Ru deposition on an Ru(0001) substrate by thermal ALD with sequential exposures to RuH2(PF3)4 and then HCOOH, doses: 10 Pa for 2 s then 100 Pa for 10 s, with 5 s purges | a mean-field microkinetic model on r2SCAN+rVV10//rev-vdW-DF2 (worse than guessing on published processes) (remark: this model missed its lab check; unlimited, CVD-like growth from an endless supply of gas) | net GPC (Ru, 100 °C) 0.33 atoms/nm²